DFT results

CF<sub>4</sub> on 1 ML H-capped Si(111) (one H atop each top Si), undissociated, 0.87 molecules/nm² by r2SCAN+rVV10 -> minimum nonbonded F(ads)···H(surf) distance 2.83 Å, maximum change in C–F bond length upon adsorption -0.001 Å
amorphous Ta2O5 with 4.7 OH per nm², reaction O-Hf(NEtMe)3* + H2O → O-Hf(NEtMe)2(OH)* + HNEtMe (co-reactant's ligand exchange; following O-H* + Hf(NEtMe)4 → O-Hf(NEtMe)3* + HNEtMe; the grafted Hf is bonded to one O and one OH of the surface), 1.27 nm² cell by ωB97M-V//r2SCAN+rVV10 (remark: r2SCAN+rVV10 missed its lab check on barriers; a barrierless path may exist; a higher saddle may lie on the way; one patch of a glass that a learned potential made) -> surface reaction barrier from the adsorbed reactant, E<sub>act</sub> 0.59 eV, TS energy vs. separated reactants -0.18 eV, backward barrier from the adsorbed products 1.09 eV, overall barrier height, largest energy difference between any state and a later, higher one, counting desorption 1.06 eV